Computed values

Q: What does DFT (r2SCAN) give for NaAcPb₂Se₄ (#139)?
A: The effective mass of electrons is 0.17 mₑ.

Q: What does SevenNet-0+D3(BJ) (machine-learned potential) give for ordered Cd$_{1.5}$Hg$_{0.5}$MnTe$_3$ (P3m1, No. 156) (remark: not the ground state)?
A: The cell volume per atom is 33.3 A^3/atom.

Task: estimate the r2SCAN+D3(BJ)-ATM result for ordered Cs$_{0.2}$K$_{0.4}$Rb$_{0.4}$F (C2/m, No. 12).
Answer: theoretical minimum direct band gap 6.601 eV

Q: What does PET-OMat-S (machine-learned potential) give for PdSnBi$_2$ (Cmmm, No. 65)?
A: The formation energy per atom is -0.05 eV atom⁻¹.

Q: What does DFT-PBEsol give for ordered Sc$_2$Hf$_{0.5}$Ti$_{0.5}$Ir$_3$ (C2/m, No. 12) ((100) plane strained biaxially by +1%)?
A: The cell volume per atom is 16.3 A^3/atom.

Task: estimate the MS1 result for Ag$_3$AuO$_2$ (R-3m, No. 166).
Answer: reciprocal of the direction-averaged inverse hole effective mass 0.448 mₑ

Q: What does HISS give for NiAu$_3$ (I4/mmm, No. 139)?
A: The theoretical E$_{gap}$ is 0.00 eV.

Q: What does v2-sregTM give for Ag2Rh3Zn (P4/mmm)?
A: The magnetic moment is 0.21 μB per atom.

Task: estimate the AM05 result for Sr2AlNbO6 (Fm-3m).
Answer: mean electronic dielectric constant ε$_∞$ 4.628, mean long-wavelength refractive index 2.151 and double refraction (n$_e$ − n$_o$) 0.000

Q: What does DFT (r2SCAN) give for PbHgS$_2$ (P-3m1, No. 164)?
A: The mass density is 8.121 g/cm3, the mean nearest-neighbor separation is 2.848 angstrom, the a-axis length is 4.024 angstrom, the c is 6.879 angstrom and the mean bond length between the Pb site and its 6 nearest neighbours is 2.983 angstrom.

Q: What does LAK give for Ca$_3$La$_3$As$_2$PS$_3$ (Cm, No. 8) (remark: doubtful: it includes the strain energy of another functional's geometry)?
A: The mixing energy relative to CaLaAsS and CaLaPS in the R3m structure is 1.200 meV/atom.

Q: What does DFT-PBEsol give for CsAgHfF6 (P312)?
A: The lowest optical phonon frequency at Γ (imaginary shown as negative) is 28.51 cm^-1.

Q: What does DFT (LDA) give for Ti$_3$Rh (Pm-3m, No. 221)?
A: The formation energy per atom is -0.28 eV atom⁻¹.

Task: estimate the SCAN+rVV10 result for MgPbSn4Se6 (P2/m) (+3.6% shear strain between [001] and [010]).
Answer: ΔE vs. the undeformed cell 4.513 meV/atom and σ$_{shear}$ 1.493 GPa

Task: estimate the DFT-PBEsol result for Ag$_4$TiTe$_4$ (I-42m, No. 121) ((110) plane strained biaxially by -3%) (remark: doubtful).
Answer: total (electronic + ionic) dielectric constant 12.4

Task: estimate the SOGGA11 result for AlVO$_4$ (C2/m, No. 12) (remark: doubtful).
Answer: effective mass of electrons 4.70 mₑ